rhombohedral ordered Rb₂S₀.₅Se₀.₅ (R-3m, No. 166), (11-20)-oriented surface, 5.5 Å film by DFT-PBEsol => electron affinity (EA) 1.45 eV
tetragonal GaCu₂Hf₂ (P4/mbm, No. 127), neutral Cuᵢ defect, 30-atom cell by vdW-DF-cx => average DOS within approximately ±0.4 eV of the Fermi level 0.618 states/eV per atom
tetragonal Pt₆TiMg (P4/mmm, No. 123), neutral V_Ti defect, 32-atom cell by HISS => average DOS within approximately ±0.4 eV of the Fermi level 0.550 states/eV per atom
tetragonal CuScMg₂ (P4mm, No. 99), neutral Cu_Sc defect, 32-atom cell by DFT-PBEsol => average DOS within approximately ±0.4 eV of the Fermi level 0.612 states/eV per atom